Calculated properties

## cubic InP (space group F4̄3m), N interstitial, chemical potentials referenced to the elemental phases
r2SCAN+rVV10 with HSE06 band edges results
remark: a lower state may be missing; not checked against measurements
formation energy with Fermi level in mid gap: 2.46 eV
most stable charge with Fermi level in mid gap: 0.00 e

## clean (0001) surface of ruthenium, reaction MoO2Cl2 → MoOCl* + O* + Cl* (in which further bonds part too), 1.01 nm² of surface per supercell
optB88-vdW//r2SCAN+rVV10 results
remark: not checked against measurements; other bonds change too
reaction energy (from the separated reactants to the adsorbed products): -3.03 eV

## monoclinic HfO2 (space group P21/c), N on O's site, on the O site with 3 Hf neighbours at a mean 2.08 Å, net spin 0 μB at charge +1 and 1 μB at charge 0
HSE06 results
remark: one charge is never the lowest (negative U); a lower electronic state was found; one vibration describes it poorly; from an extrapolated curve; such values missed their lab check
Huang Rhys factor (charge 0, from the geometry of charge +1): 110

## tetragonal HfO₂:Ti (P42/nmc, Ti at 6.25% of cations), Hf₃₀Ti₂O₆₄ SQS supercell, one configuration, matched to the polar phase's (111) plane at -3% biaxial strain, own lowest-energy orientation
r2SCAN results
remark: the same calculation in r2SCAN+rVV10 missed its lab check; the tetragonal cell is distorted, and is tetragonal only on average; linear only in small fields
mean static permittivity (at fixed strain): 35.5
static permittivity normal to the film (at fixed strain, with its fourfold axis at about 55° to the film's normal): 33.7
lowest principal static permittivity (at fixed strain): 15.5
middle principal static permittivity (at fixed strain): 43.3
highest principal static permittivity (at fixed strain): 47.8